Computed values

Task: estimate the PBEsol on r2SCAN geometries result for the recoil ejection of HfF from the surface of monoclinic HfO2(-111), OH-terminated with 2.3 terminal and 2.3 bridging groups per nm², where F substitutes for OH at 4.6 per nm² (HfF (bridging ligands included) kicked normal to and out of the surface, 5 Hf-O, 1 Hf-F and 1 F-Hf bonds to the surface, Hf lying 1.19 Å below the top atom, 1.31 nm² lateral cell, 0 K) (remark: not checked against measurements).
Answer: energy to remove a neutral HfF fragment to infinity without any relaxation 21.79 eV

Task: estimate the r2SCAN+rVV10 on r2SCAN geometries result for the recoil ejection of Ge from the surface of bare Si0.5Ge0.5(100), with buckled dimers (p(2×2)) (kick along the outward normal to the Ge atom, which has 3 Ge-Ge and 1 Ge-Si bonds to the surface and lies 1.50 Å below the highest atom, 1.22 nm² cell at 0 K) (remark: not checked against measurements).
Answer: E_removal (neutral Ge to infinite separation, unrelaxed) 6.91 eV

Q: What does RPBE on r2SCAN geometries give for the recoil ejection of H from the surface of silicon (111) terminated by hydrogen on each top silicon atom, then given 6.9 more hydrogen atoms per nm² (outermost H atom with 1 H-Si bond to the surface, recoil along the outward surface normal, 1.15 nm² cell, 0 K) (remark: the same calculation in r2SCAN missed its lab check on differences between elements' cohesive energies)?
A: The E_removal (neutral H to infinite separation, unrelaxed) is 3.69 eV.

Task: estimate the r2SCAN+rVV10 on r2SCAN geometries result for the recoil ejection of Br from the surface of rearranged form of amorphous InGaZnO4 with OH, then modified (OH replaced by Br: 1.7 per nm²) (kick along the outward normal to the Br atom, which has 1 Br-Ga bond to the surface and lies 0.85 Å below the highest atom, 1.16 nm² cell at 0 K) (remark: not checked against measurements; a learned potential made the glass).
Answer: E_removal (neutral Br to infinite separation, unrelaxed) 4.15 eV